First-principles data

1. monoclinic HfVO4 (100) surface (C2/m), d_slab = 6.0 Å: HSE computed band gap Eg 3.10 eV
2. cubic NaBaHgBi (110) surface (F-43m), d_slab = 11.3 Å: HSE computed band gap Eg 1.06 eV